[r²SCAN] Mg4S3O16Se (space group #115): shear modulus G = 46 GPa, Young's modulus = 119 GPa
[r²SCAN] VMgSi2O6 (space group #15): shear modulus G = 81 GPa, Young's modulus = 200 GPa
[r²SCAN] BaW6N9 (space group P-62m): shear modulus G = 92 GPa, Young's modulus = 235 GPa
[r²SCAN] ScHgAgCaO4 (space group #10): shear modulus G = 29 GPa, Young's modulus = 81 GPa
[r²SCAN] BiSn2Co3VTaZr (space group #8): shear modulus G = 74 GPa, Young's modulus = 191 GPa
[r2SCAN+U] Mg4CoV3P16O48 (space group P1): shear modulus G = 44 GPa, Young's modulus = 109 GPa
[r2SCAN+rVV10] scheelite holmium arsenate: shear modulus G = 84 GPa, Young's modulus = 218 GPa
[r2SCAN+U] Li3Mn2TaO6 (space group Fddd): shear modulus G = 66 GPa, Young's modulus = 166 GPa
[r2SCAN+rVV10] AlGaO3 (space group #33): shear modulus G = 93 GPa, Young's modulus = 244 GPa
[r²SCAN] YRh6As4 (space group P-6m2): shear modulus G = 59 GPa, Young's modulus = 161 GPa
[r²SCAN] AgLaSe (space group #62): shear modulus G = 19 GPa, Young's modulus = 50 GPa
[r²SCAN] Ga3MnY5 (space group #193): shear modulus G = 35 GPa, Young's modulus = 87 GPa